DFT results

Compound & System & Method & Remark & Result \\
\hline
bare monoclinic-phase HfO$_2$ ($\bar{1}$11) substrate & C atom (bonded to 3 H and N; C-N 1.45 Å; one of 9 alike) of intact adsorbed Ta(NMe2)5, 0.76 nm⁻² coverage & HSE06 ΔSCF on r2SCAN+rVV10 geometries & not checked against measurements; partly dissociated, with a bond stretched by over 18% & C 1s XPS binding-energy shift relative to C bonded to 3 H and N in gas-phase pentakis(dimethylamino)tantalum 0.13 eV \\
bare α-Al2O3(0001) & C atom (bonded to O and S, and to O of the surface) of intact adsorbed COS, coverage 0.73 per nm² & HSE06 ΔSCF on r2SCAN+rVV10 geometries & not checked against measurements; less sure, as electrons probably drifted into a level that the hole pulls down & C 1s CLS vs. gaseous COS (C site bonded to O and S) -0.84 eV \\
α-quartz SiO2(0001) with 9.7 geminal silanols per nm² & C atom (in a molecule with no bond to the surface; bonded to 2 O and C) of intact adsorbed acetic acid, coverage 0.70 per nm² & r2SCAN ΔSCF on r2SCAN+rVV10 geometries & not checked against measurements; less sure, as electrons probably drifted into a level that the hole pulls down & chemical shift ΔE$_b$ of the carbon 1s binding energy relative to carbon bonded to 2 oxygen atoms and to carbon in AcOH vapour 0.34 eV; C 1s BE shift due to final-state effects (ref. C bound to 2 O and C in AcOH vapour) -1.07 eV \\